Compound, Symmetry, System, Functional, Remark, Quadrupole coupling eQVzz/h of ⁴⁷Ti [MHz]
tetragonal SrTiO3, I4/mcm, "Os on Ti's site, charge +3, spin 1/2, about C1 symmetry, nucleus: Ti with 6 O at 1.86 to 2.11 Å, 4.0 Å from the atom with the most spin, mean of 2 alike", PBEsol on HSE06 geometries, not checked against measurements; some of the distortion may be the host's own, 20.2